Computed values

| Formula | Space group | System | Functional | Result |
|---|---|---|---|---|
| BaSrSc2Te6 | #8 | - | DFT-PBEsol | volume per atom 35.6 Å^3/atom |
| GaAl2PAs2 | #119 | +2.4% biaxial strain in the (001) plane | DFT-PBEsol | cell parameter a 4.061 Å; c-axis lattice parameter 16.36 Å; mass per unit volume 3.750 g/cc; average nearest-neighbor distance ⟨dNN⟩ 2.436 Å; minimum first-shell distance around As 2.462 Å; longest As–X distance (X = first-shell neighbor) 2.467 Å |
| Sc2PdLi | #71 | - | hybrid DFT (HSE06) | volume per atom 18.4 Å^3/atom |
| dipotassium ditelluride | #55 | - | PET-OMAD-S (machine-learned potential) | Hill-averaged shear modulus GH 9.99 GPa; polycrystalline Young's modulus (Hill) 25.06 GPa; Poisson's ratio (Hill) 0.254; polycrystalline longitudinal sound velocity 2.724 km s⁻¹; isotropic aggregate VS 1.564 km s⁻¹; ΘD (elastic) 159.8 K |